Calculated properties

compound, system, theory, mean length of the stretching bonds [Å]
α-cristobalite SiO2(101) surface with 4.9 single silanol groups per nm², "band of the O-H stretch of weakly hydrogen-bonded OH bonded to Si (the higher in wavenumber of 2 such; 2 modes per cell) at the reacting site before the step O-SiMe3* + BCl3 → O-BCl2* + SiMe3Cl (earlier: SiMe3(NMe2) binds at O-H and loses NMe2 as HNMe2), computational cell 1.6 nm² in area", DFT-PBEsol, 0.980